DFT results

Crystal	Space group	System	Functional	Vacuum work function [eV]
Ni2Si2Sm	I4/mmm, tetragonal	(1 1 2)-oriented surface, spin polarization neglected	r²SCAN	4.17